{"compound": "In2Al5P3As4", "space_group": "R3m, no. 160", "system": "-4.5% axial strain along [0001] at fixed cross-section", "method": "r2SCAN meta-GGA", "remark": "without LO-TO splitting", "maximum zone-center phonon frequency (no LO-TO splitting) [1/cm]": 484}
{"compound": "TaCo3S4", "space_group": "P-43m, no. 215", "system": "at the lattice parameters of VCo3S4", "method": "GGA-PBEsol", "remark": "without LO-TO splitting", "maximum zone-center phonon frequency (no LO-TO splitting) [1/cm]": 431}
{"compound": "L12 TiAl3", "space_group": "Pm-3m, no. 221", "system": "+1% axial strain along [110] at fixed cross-section", "method": "HSE12s", "remark": "without LO-TO splitting", "maximum zone-center phonon frequency (no LO-TO splitting) [1/cm]": 353}
{"compound": "Mg2PtCu", "space_group": "Fm-3m, no. 225", "method": "EAM (force field)", "remark": "without LO-TO splitting", "maximum zone-center phonon frequency (no LO-TO splitting) [1/cm]": 293}
{"compound": "PbSe2", "space_group": "I4/mcm, no. 140", "method": "GFN1-xTB (tight binding)", "remark": "without LO-TO splitting", "maximum zone-center phonon frequency (no LO-TO splitting) [1/cm]": 301}
{"compound": "Rb2AgAsF6", "space_group": "Fm-3m, no. 225", "system": "at the lattice parameters of Rb2NaAsF6", "method": "GGA-PBEsol", "remark": "without LO-TO splitting", "maximum zone-center phonon frequency (no LO-TO splitting) [1/cm]": 496}
{"compound": "VW3", "space_group": "P4/mmm, no. 123", "method": "GGA-PBEsol", "remark": "without LO-TO splitting", "maximum zone-center phonon frequency (no LO-TO splitting) [1/cm]": 294}
{"compound": "BaYAgSe3", "space_group": "Cmcm, no. 63", "method": "r2SCAN meta-GGA", "remark": "without LO-TO splitting", "maximum zone-center phonon frequency (no LO-TO splitting) [1/cm]": 192}
{"compound": "MgZr3P", "space_group": "Pm-3m, no. 221", "method": "GGA-PBEsol", "remark": "without LO-TO splitting", "maximum zone-center phonon frequency (no LO-TO splitting) [1/cm]": 510}
{"compound": "SnGe2C5", "space_group": "R3m", "method": "SevenNet-l3i5 (machine-learned potential)", "remark": "without LO-TO splitting", "maximum zone-center phonon frequency (no LO-TO splitting) [1/cm]": 1258}
{"compound": "CuGeBi", "space_group": "P3m1, no. 156", "method": "HSE06 hybrid DFT", "remark": "without LO-TO splitting", "maximum zone-center phonon frequency (no LO-TO splitting) [1/cm]": 208}
{"compound": "AuSn2", "space_group": "Pnnm, no. 58", "system": "(010) biaxial strain, ε = +1.5%", "method": "HSE06 hybrid DFT", "remark": "without LO-TO splitting", "maximum zone-center phonon frequency (no LO-TO splitting) [1/cm]": 161}
{"compound": "Rb2SrPb2Se4", "space_group": "C2/m", "method": "HSE06 hybrid DFT", "remark": "without LO-TO splitting", "maximum zone-center phonon frequency (no LO-TO splitting) [1/cm]": 180}
{"compound": "Ba2Au", "space_group": "Cmce, no. 64", "method": "r2SCAN meta-GGA", "remark": "without LO-TO splitting", "maximum zone-center phonon frequency (no LO-TO splitting) [1/cm]": 86}
{"compound": "SrRh2B2N", "space_group": "I4/mmm, no. 139", "system": "under 2.5 GPa", "method": "r2SCAN meta-GGA", "remark": "without LO-TO splitting", "maximum zone-center phonon frequency (no LO-TO splitting) [1/cm]": 1186}
{"compound": "alpha′-Ag3In", "space_group": "Pm-3m, no. 221", "method": "HISS", "remark": "without LO-TO splitting", "maximum zone-center phonon frequency (no LO-TO splitting) [1/cm]": 148}
{"compound": "C40 VSi2", "space_group": "P6222, no. 180", "method": "CHGNet 0.3.0 (machine-learned potential)", "remark": "without LO-TO splitting", "maximum zone-center phonon frequency (no LO-TO splitting) [1/cm]": 313}
{"compound": "ordered AlAs0.25P0.75", "space_group": "P3m1, no. 156", "method": "PET-OMAD-S (machine-learned potential)", "remark": "without LO-TO splitting", "maximum zone-center phonon frequency (no LO-TO splitting) [1/cm]": 443}
{"compound": "ordered ReS1.25Se0.75", "space_group": "P3m1, no. 156", "method": "rVV10", "remark": "without LO-TO splitting", "maximum zone-center phonon frequency (no LO-TO splitting) [1/cm]": 346}
{"compound": "ordered Zn0.75Hg0.25S0.75Te0.25", "space_group": "Pmm2, no. 25", "method": "GGA-PBEsol", "remark": "without LO-TO splitting", "maximum zone-center phonon frequency (no LO-TO splitting) [1/cm]": 299}
{"compound": "BaCoCu2O4", "space_group": "P4/mmm, no. 123", "method": "r2SCAN meta-GGA", "remark": "without LO-TO splitting", "maximum zone-center phonon frequency (no LO-TO splitting) [1/cm]": 586}
{"compound": "KTlIn2Cl4", "space_group": "P2/m, no. 10", "system": "at the lattice parameters of RbTlIn2Cl4", "method": "r2SCAN meta-GGA", "remark": "without LO-TO splitting", "maximum zone-center phonon frequency (no LO-TO splitting) [1/cm]": 145}
{"compound": "ZrV2CuN", "space_group": "P4/mmm, no. 123", "method": "PET-OMAD-S (machine-learned potential)", "remark": "without LO-TO splitting", "maximum zone-center phonon frequency (no LO-TO splitting) [1/cm]": 755}
{"compound": "Cu2ZnSiS4", "space_group": "Pmn21, no. 31", "system": "under 2.5 GPa", "method": "r2SCAN meta-GGA", "remark": "without LO-TO splitting", "maximum zone-center phonon frequency (no LO-TO splitting) [1/cm]": 532}
{"compound": "BaAl2O4", "space_group": "P6322, no. 182", "system": "shear strain of +3.6% between the [1-100] and [0001] directions", "method": "GGA-PBEsol", "remark": "without LO-TO splitting", "maximum zone-center phonon frequency (no LO-TO splitting) [1/cm]": 926}
{"compound": "CaCuNiP2", "space_group": "I-4m2", "method": "HSE06 hybrid DFT", "remark": "without LO-TO splitting", "maximum zone-center phonon frequency (no LO-TO splitting) [1/cm]": 431}
{"compound": "MgSc2O", "space_group": "R-3m, no. 166", "method": "r2SCAN meta-GGA", "remark": "without LO-TO splitting", "maximum zone-center phonon frequency (no LO-TO splitting) [1/cm]": 424}
{"compound": "chalcopyrite LiInTe2", "system": "+2.4% equibiaxial strain in (110), other strain components zero", "method": "r2SCAN meta-GGA", "remark": "without LO-TO splitting", "maximum zone-center phonon frequency (no LO-TO splitting) [1/cm]": 287}
{"compound": "LuZn3InO6", "space_group": "R3m, no. 160", "method": "r2SCAN meta-GGA", "remark": "without LO-TO splitting", "maximum zone-center phonon frequency (no LO-TO splitting) [1/cm]": 718}
{"compound": "AlB6N4P3", "space_group": "R3m, no. 160", "system": "(0001) biaxial strain, ε = +3%", "method": "GGA-PBEsol", "remark": "without LO-TO splitting", "maximum zone-center phonon frequency (no LO-TO splitting) [1/cm]": 1133}
{"compound": "Mg2Ni3In", "space_group": "R-3m, no. 166", "method": "PET-OMat-S (machine-learned potential)", "remark": "without LO-TO splitting", "maximum zone-center phonon frequency (no LO-TO splitting) [1/cm]": 317}
{"compound": "PtGe2", "space_group": "Fm-3m, no. 225", "system": "at the lattice parameters of PtSn2", "method": "rev-vdW-DF2", "remark": "without LO-TO splitting", "maximum zone-center phonon frequency (no LO-TO splitting) [1/cm]": 74}